compound	case	theory	remark	electron work function [eV]
MgSiTe₃	2D slab	PBE	doubtful	5.46